compound	symmetry	system	theory	shortest interatomic distance to C at the core in charge state +1 [Å]	Löwdin atomic charge of C at the dislocation core (defect charge state +1) [e]	lowest-energy site to core center distance (q = +1) [Å]	Voronoi excess volume, before segregation, of its most favourable core site at charge +1 [%]
GaAs	F-43m, #216	C on Ga's site at the As core of the perfect 60° dislocation, Burgers vector 1/2⟨110⟩, line along ⟨110⟩, glide plane (111), core structure: glide set, with a 5/7 ring and a single period, one defect per 16.0 Å of line	r²SCAN	2.04	-0.49	3.1	-6.3